| crystal | case | method | remark | result |
|---|---|---|---|---|
| bare Ir(111) surface | ordered monolayer of the thiol C6H6S (R-SH → RS* + ½ H2, R = phenyl), 3.93 molecules/nm², 2 per cell | r²SCAN+rVV10 on rev-vdW-DF2 geometries | this kind of calculation missed its lab check; such changes were mostly too negative | change in work function on coating -1.87 eV |
| clean rutile TiO$_2$(110) slab | ordered monolayer of the amine C12H27N (R-NH2 → RNH2*, R = dodecyl), 2.61 molecules/nm², 1 per cell | optB88-vdW on rev-vdW-DF2 geometries | this kind of calculation missed its lab check; sensitive to the slab's thickness; such changes were mostly too negative | change in work function on coating (the step in the vacuum level, with no band bending) -1.87 eV |
| bare Ta(110) surface | ordered monolayer of the thiol C11H24OS (R-SH → RS* + ½ H2, R = 11-hydroxyundecyl), 4.35 molecules/nm², 1 per cell | BEEF-vdW on rev-vdW-DF2 geometries | this kind of calculation missed its lab check; such changes were mostly too negative; its size may be too small, as electrons may leak into the layer | change in work function on coating -3.11 eV |
| bare Rh(111) surface | ordered monolayer of the phosphonic acid C18H39O3P (R-PO(OH)2 → RPO3* + H2, R = octadecyl), 3.22 molecules/nm², 1 per cell | rev-vdW-DF2 | this kind of calculation missed its lab check; such changes were mostly too negative | change in work function on coating -0.83 eV |
| (0001)-oriented alpha-quartz SiO$_2$ substrate with 9.7 geminal surface hydroxyls per nm² | ordered monolayer of the aminosilane C15H36N2Si (O-H* + R-SiMe2(NMe2) → O-SiMe2R* + HNMe2, R = 11-aminoundecyl), 3.25 molecules/nm², 2 per cell | optB88-vdW on rev-vdW-DF2 geometries | this kind of calculation missed its lab check; such changes were mostly too negative | change in work function on coating (the step in the vacuum level, with no band bending) -0.93 eV |
| bare Cu(110) | ordered monolayer of the thiol C4H10S (R-SH → RS* + ½ H2, R = butyl), 4.46 molecules per nm², 2 per cell | rev-vdW-DF2 | this kind of calculation missed its lab check; without the metal adatoms that real thiolates bind; such changes were mostly too negative; a thicker slab binds a little more weakly | change in work function on coating -0.47 eV |
| bare Nb(110) | ordered monolayer of the carboxylic acid C13H26O2 (R-COOH → RCOO* + ½ H2, R = dodecyl), 3.72 molecules per nm², 2 per cell | BEEF-vdW on rev-vdW-DF2 geometries | this kind of calculation missed its lab check; such changes were mostly too negative; a carboxylate has bent over, and binds through its carbon too | change in work function on coating -0.90 eV |
| bare Ru(0001) | ordered monolayer of the carboxylic acid C7H5F9O2 (R-COOH → RCOO* + ½ H2, R = 1H,1H,2H,2H-perfluorohexyl), 3.17 molecules per nm², 2 per cell | rev-vdW-DF2 | this kind of calculation missed its lab check; such changes were mostly too negative | change in work function on coating 0.53 eV |
| uncoated wurtzite-phase ZnO (10-10) | ordered monolayer of the thiol C6HF5S (R-SH → RS* + H*, R = pentafluorophenyl, H* on a surface anion), 3.98 molecules/nm², 2 per cell | r²SCAN+rVV10 on rev-vdW-DF2 geometries | this kind of calculation missed its lab check; such changes were mostly too negative | change in work function on coating (the step in the vacuum level, with no band bending) 0.90 eV |
| bare (100) surface of TiC | ordered monolayer of the phosphonic acid C12H27O3P (R-PO(OH)2 → RPO3H* + ½ H2, R = dodecyl), 4.29 molecules/nm², 2 per cell | rev-vdW-DF2 | this kind of calculation missed its lab check; such changes were mostly too negative | change in work function on coating -0.28 eV |
| hydroxylated rutile SnO2(110), with 4.7 terminal OH and 4.7 bridging OH per nm² | ordered monolayer of the aminosilane C10H17NSi (O-H* + R-SiMe2(NMe2) → O-SiMe2R* + HNMe2, R = phenyl), 2.33 molecules per nm², 1 per cell | rev-vdW-DF2 | this kind of calculation missed its lab check; sensitive to the slab's thickness; such changes were mostly too negative | change in work function on coating (the step in the vacuum level, with no band bending) -0.31 eV |
| Si(111), with one OH on each top Si atom | ordered monolayer of the silanetriol C10H7F17O3Si (O-H* + R-Si(OH)3 → O-Si(OH)2R* + H2O, R = 1H,1H,2H,2H-perfluorodecyl), 3.13 molecules/nm², 2 per cell | rev-vdW-DF2 | this kind of calculation missed its lab check; such changes were mostly too negative; the silanes aren't cross-linked | change in work function on coating (the step in the vacuum level, with no band bending) 0.92 eV |